HSE06+rVV10 on r2SCAN+rVV10 geometries gives an isolated Ni atom on suspended single-layer h-BN with a V_B defect whose 3 nearest-neighbour atoms are replaced by O (remark: the same calculation in r2SCAN+rVV10 missed its lab check) an E_b at the lowest-energy site, relative to the free atom (positive = bound) of 0.52 eV and an energy at the global minimum site vs. adatom on the pristine sheet of -0.28 eV.
RPBE on rev-vdW-DF2 geometries gives one zinc atom on free-standing monolayer 1H-TaS2 with oxygen in place of one sulfur of the upper face (remark: the same calculation in r2SCAN+rVV10 missed its lab check) an E_b at the lowest-energy site, relative to the free atom (positive = bound) of 0.35 eV, a saddle-point energy for permeation relative to the free atom of 2.93 eV, an energy at the global minimum site vs. adatom on the pristine sheet of -0.09 eV and an energy of the penetration transition state referenced to the adatom on the pristine sheet of 3.19 eV.